Computed values

With r2SCAN meta-GGA, we obtain for N substituting for O (6-fold site) in Na3In2CoO6 (space group C2/m) (16.7% N) a theoretical largest energy gap near the Fermi level of 0.356 eV and a theoretical energy gap between occupied and unoccupied states of 0.267 eV.
With mBJ, we obtain for SnSiO4 (space group C2221) a theoretical largest energy gap near the Fermi level of 5.326 eV and a theoretical energy gap between occupied and unoccupied states of 5.326 eV.
Calculations on the neutral point defect V_P in Y2PF3 (space group Cmmm, No. 65) (24-atom cell) with DFT-LDA (remark: doubtful: the moment doesn't fit the electron count, so bands are partly filled on this k-mesh) yield a theoretical largest energy gap near the Fermi level of 0.366 eV and a theoretical energy gap between occupied and unoccupied states of 0.000 eV.
Calculations on the point defect Al_Ge in Y2Ge2Te5 (space group P-3m1, No. 164) (1 in 8) with rVV10 (remark: doubtful: the moment doesn't fit the electron count, so bands are partly filled on this k-mesh) yield a theoretical largest energy gap near the Fermi level of 0.440 eV and a theoretical energy gap between occupied and unoccupied states of 0.000 eV.